- VLi3S3Te [R3m]: DD-RSH-CAM calculated smallest direct gap 4.051 eV
- Cd2SnSTe2 [Imm2]: BLYP (remark: doubtful: it includes the strain energy of another functional's geometry) formation energy -0.35 eV/atom
- Sc2H2FBr3 [P3m1], +4.5% [11-20]/[0001] shear strain: r2SCAN+D3(BJ) energy relative to the unstrained cell 0.782 meV/atom, shear stress 0.315 GPa
- PtSeO4 [Cmcm]: DFT-HSE06 electron effective mass 0.46 m_e
- ZrIr2Au [P4/mmm]: DFT-PBEsol volume 15.9 Å³/atom
- LiZnBN2 [I-4m2]: DFT-PBEsol elastic constant C13 82.85 GPa, elastic constant C33 231.9 GPa, elastic constant C44 11.35 GPa, Poisson's ratio (Hill average) 0.374, longitudinal speed of sound in a polycrystal 6.601 km/s, transverse speed of sound in a polycrystal 2.958 km/s
- Mo4Co2Ta3 [P-3m1]: DFT-HSE06 magnetic moment 0.51 μB/atom
- Ga3N2Sb [R32]: HSE12s calculated smallest direct gap 1.950 eV, hole mass (harmonic mean over directions) 1.791 m_e
- TlMnF3 [Pm-3m], -1% uniaxial strain along [001]: mBJ calculated band gap 3.66 eV
- Pb3NiN2O [P4/mmm]: DFT-r2SCAN density of states within about 0.2 eV of the Fermi level 0.425 states/eV per atom, spin polarisation near the Fermi level -44.40 %, largest spin moment on one atom 0.780 μB
- In3Al5PAs7 [Pm]: DFT-r2SCAN onset of strong absorption (10 per μm) 2.610 eV, reflectance at 589 nm 31.41 %, refractive index at 589 nm 3.543, extinction coefficient at 589 nm 0.153, refractive index at 193 nm 1.393, extinction coefficient at 193 nm 2.587
- ZnPd [Pmmn]: DFT-r2SCAN bulk modulus 140 GPa